Calculated properties

Compound; Symmetry; Case; Method; Remark; Result; measured
CsRbZrF6; P3m1; -; HSE06; doubtful: it includes the strain energy of another functional's geometry; ΔH_mix relative to Cs2ZrF6 (P-3m1) and Rb2ZrF6 (P-3m1) 4.562 meV atom⁻¹; -
K2Sb2HfS6 (10-10); P-3; d_slab = 11.7 Å; PBEsol; -; computed bandgap 1.45 eV; -
TiTaSi2; R-3m; -; PBE; -; "unit cell dimension a 3.602 Å; c 17.89 Å; density 7.059 g/cm³; average nearest-neighbour interatomic distance 2.550 Å; separation of the closest pair of atoms 2.540 Å"; -
HgZnS2; P3m1; Ga at the Zn position (Ga_Zn), 1-in-9 replacement; MACE-MPA-0 (machine-learned potential); -; substitution energy E_sub 0.36 eV; -
Hf3As2S3 (10-10); P-62m; d_slab = 6.2 Å; MACE-MPA-0 (machine-learned potential); -; surface energy 1.54 J/m²; -
rhombohedral MoS2; -; ultrathin sheet, 1-layer; r2SCAN+rVV10; -; E_vac − E_CBM 4.23 eV; MoS2 (P63/mmc): electron affinity 4 eV
Hf2ZrTiS8; C2/m; -; GLLB-SC; -; computed bandgap 1.04 eV; -
BiSeCl (001); Pnma; d_slab = 11.7 Å; HSE06@PBE; -; computed bandgap 2.35 eV; -
fcc Ni (110); -; d_slab = 3.7 Å; PBE; -; "average nearest-neighbour interatomic distance 2.351 Å; distance between the top and bottom atomic planes of the slab 2.305 Å; separation of the closest pair of atoms 2.305 Å"; -
HfZrO4; I41/a; (110) surface, 7.1 Å film; vdW-DF-cx; -; E_vac − E_CBM 2.25 eV; -
RuIr (11-20); R-3m; d_slab = 5.4 Å; PW91; -; surface energy 3.09 J/m²; -
rhombohedral Bi (11-20); -; d_slab = 9.0 Å; PBEsol; -; surface energy 0.43 J/m²; Bi (phase not stated): mean surface energy 0.501 J/m² (509 to 518 K)